α-cristobalite SiO2(101) with 4.9 single silanols per nm², band of the O-H stretch of weakly hydrogen-bonded OH bonded to Si (the higher in wavenumber of 2 such; 2 modes per cell) at the reacting site before the step Ru(chd)(CO)3 → Ru(chd)(CO)2* + CO (chd = 1,3-cyclohexadiene), 1.6 nm² cell; DFT (PBEsol) (remark: such values missed their lab check in r2SCAN+rVV10); intensity-weighted mean harmonic frequency: 3586 cm-1